crystal & method & dopant-induced volume change ΔV [Å^3] & energy change remaining after removal of the dopant [eV] & magnitude of the volume change remaining once the dopant is removed [Å^3] \\
\hline
Sb substituting for Ge in plane 4 (site 1, 4 Ge neighbors) at the a-Ti$_{0.50}$Ge$_{0.50}$/Ge interface, sample 1 & r2SCAN & 9.00 & 7e-05 & 0.40 \\
As substituting for Ge in plane 5 (site 3, 2 Ge and 2 Si neighbors) at the a-Ti$_{0.50}$(Si,Ge)0.50/Si$_{0.5}$Ge$_{0.5}$ interface, sample 22 & r2SCAN & 1.71 & 0.00079 & 0.40 \\
Sn substituting for Si in atomic layer 2 of the interface between amorphous Ti$_{0.50}$Si$_{0.50}$ and Si (site 3, coordinated by 2 Ti and 3 Si, sample 23) & r2SCAN & 8.09 & 0.00043 & 0.050 \\
sample 17 of Si$_{0.5}$Ge$_{0.5}$ contacted by amorphous Ti$_{0.50}$(Si,Ge)0.50 with the Si atom at site 1 of plane 4 (adjacent to 2 Ge and 2 Si) replaced by Ga & r2SCAN & -1.14 & 0.00070 & 0.45 \\